Computed values

Q: What does PBEsol give for VAlO$_3$ (#155) (under uniaxial strain of +2% in the [11$\bar{2}$0] direction)?
A: The mean transverse strain ε$_{trans}$ is -0.628 %.

Q: What does AM05 give for MnFeAgGe (#216)?
A: The volume per atom is 13.6 Å3/atom.

Q: What does PBE+U give for Fe$_3$TeO$_6$ (#146) (under uniaxial strain of +1.5% in the [0001] direction)?
A: The calculated VBM–CBM gap is 0.42 eV.

Q: What does rev-vdW-DF2 give for GeGa$_4$Te$_7$ (#164) (under uniaxial strain of -3% in the [1$\bar{1}$00] direction)?
A: The volume per atom is 26.9 Å3/atom.

Task: estimate the PBE result for HfTi$_3$Si$_4$ (#47).
Answer: unit-cell parameter a 3.710 angstrom, b-axis lattice constant 4.328 angstrom, unit cell dimension c 7.652 angstrom, density 5.872 g/cc, average nearest-neighbor distance 2.645 angstrom and minimum distance from Hf to its nearest neighbors 2.715 angstrom

Task: estimate the PBE result for HfH2 (Fm-3m) (on the lattice of TiH2).
Answer: lowest zone-centre optic mode frequency (negative when imaginary) 1418 1/cm

Task: estimate the optB88-vdW result for Mo$_2$SeTe$_3$ (#11).
Answer: volume per atom 26.2 Å3/atom

Q: What does rev-vdW-DF2 give for BaGeF$_4$ (#129)?
A: The m$_e$* is 0.69 m_e.

Task: estimate the SevenNet-l3i5 (machine-learned potential) result for Sr$_2$ZrHfO$_6$ (#99).
Answer: VRH shear modulus G 65.93 GPa, Hill-averaged Young's modulus 171.7 GPa, energy relative to the Amm2 phase -0.34 meV atom⁻¹, ν$_H$ 0.302, v$_L$ (polycrystal) 6.139 km/s and S-wave velocity of the polycrystalline material 3.269 km/s

Task: estimate the revPBE result for Hf$_2$ZrTiO$_8$ (#6) (under uniaxial strain of -3.6% in the [001] direction).
Answer: calculated VBM–CBM gap 3.05 eV

Task: estimate the PBE result for Zr3Fe4Si4 (Immm).
Answer: unit-cell parameter a 3.844 angstrom, b-axis lattice constant 6.479 angstrom and unit cell dimension c 12.74 angstrom

Task: estimate the rev-vdW-DF2 result for Ge2ScGaS5 (P3m1) (at 8 GPa).
Answer: volumetric strain -10.71 %

Q: What does GFN1-xTB (tight binding) give for W$_2$MoReS$_8$ (#44) (under uniaxial strain of -2.4% in the [100] direction) (remark: doubtful: it relaxed to a cell whose proportions differ from the given one's by over 8%)?
A: The volume per atom is 17.0 Å3/atom.

Task: estimate the PBEsol result for Co$_3$Pt$_2$Cu$_3$ (#99) ((001) in-plane biaxial strain of -3%).
Answer: density of states N(E) averaged over approximately E$_F$ ± 0.2 eV 0.871 states/eV per atom, spin polarization around the Fermi energy -51.42 %, largest local magnetic moment (spin contribution) 1.674 Bohr magnetons, strain energy 17.43 meV atom⁻¹ and average in-plane stress (σ$_{xx}$ + σ$_{yy}$)/2 (tensile > 0) -8.394 GPa

Q: What does PBEsol give for SrBr$_2$ (#225) (at the lattice parameters of SrCl$_2$)?
A: The ν$_H$ is 0.391, the v$_L$ (polycrystal) is 4.130 km/s, the S-wave velocity of the polycrystalline material is 1.749 km/s and the Debye temperature Θ$_D$ from the average sound velocity is 195.0 K.

Task: estimate the HSE06@PBE result for HfO$_2$ (#12) ((100) in-plane biaxial strain of +0.8%).
Answer: calculated minimum vertical band gap 7.066 eV
As measured, unstrained HfO2 (phase not stated) has a smallest direct gap of 5.9 eV.

Q: What does PBE give for a sheet of SnSc2Te4 (remark: without LO-TO splitting)?
A: The maximum zone-center phonon frequency (no LO-TO splitting) is 228 1/cm.

Q: What does PET-OMat-S (machine-learned potential) give for LiBiS$_2$ (#123)?
A: The volume per atom is 21.8 Å3/atom.

Q: What does PET-OMat-S (machine-learned potential) give for CeYCo4Si4 (C2/m) (-1% biaxial strain in the (001) plane)?
A: The strain energy is 2.536 meV atom⁻¹ and the average in-plane stress (σ$_{xx}$ + σ$_{yy}$)/2 (tensile > 0) is -2.772 GPa.

Q: What does PET-OMAD-S (machine-learned potential) give for LaYPt$_4$Si$_4$ (#65) (under uniaxial strain of +0.5% in the [100] direction)?
A: The volume per atom is 17.9 Å3/atom.

Task: estimate the PW91 result for VPtSe2Te2 (No. 10) (in the unit cell of WPtSe2Te2).
Answer: net magnetic moment μ 0.27 μB per atom

Q: What does r²SCAN+rVV10 give for CuGaF$_4$ (#166) (remark: doubtful)?
A: The density of states N(E) averaged over approximately E$_F$ ± 0.2 eV is 0.268 states/eV per atom.

Q: What does WC give for SrMgS$_2$ (#166)?
A: The hole eff. mass (directional harmonic avg.) is 0.462 m_e.

Task: estimate the PBEsol result for HfMoCSi (#160) (at the lattice parameters of NbMoCSi).
Answer: density of states N(E) averaged over approximately E$_F$ ± 0.2 eV 0.605 states/eV per atom and Fermi velocity averaged over the Fermi surface 3.864 10⁵ m/s

Q: What does PBE+D3(BJ) give for Mo3ReS5Se3 (Pm)?
A: The density of states N(E) averaged over approximately E$_F$ ± 0.4 eV is 0.261 states/eV per atom.

Q: What does PBEsol give for HfTiCr$_2$N$_4$ (#10)?
A: The volume per atom is 9.4 Å3/atom.

Task: estimate the LDA result for hexagonal GaTe (remark: doubtful: it includes the strain energy of another functional's geometry).
Answer: E$_{form}$ -0.29 eV/atom
Experimentally, GaTe (C2/m) has a formation enthalpy of -0.40835 eV/atom (298 K, calorimetry).

Q: What does HSE03 give for a freestanding sheet of SnBi$_2$Te$_4$?
A: The calculated VBM–CBM gap is 0.90 eV.

Q: What does r2SCAN give for CaMn$_3$Ni$_4$O$_{12}$ (#204)?
A: The largest local magnetic moment (spin contribution) is 3.770 Bohr magnetons.

Task: estimate the PBEsol result for Cd2Zn2SeSTe2 (No. 156) (in the unit cell of Hg2Zn2SeSTe2).
Answer: m$_e$* 0.09 m_e

Q: What does r²SCAN+D4 give for Mg2ZnO3 (P-3m1) (-1.6% uniaxial strain along [0001])?
A: The hole eff. mass (directional harmonic avg.) is 1.118 m_e, the strain energy is 2.393 meV atom⁻¹ and the uniaxial stress (tension positive) is -5.107 GPa.

Q: What does PBE+D3 give for InBAsSb (Pmm2) (+0.5% biaxial strain in the (001) plane)?
A: The density of states N(E) averaged over approximately E$_F$ ± 0.2 eV is 0.403 states/eV per atom and the Fermi velocity averaged over the Fermi surface is 6.643 10⁵ m/s.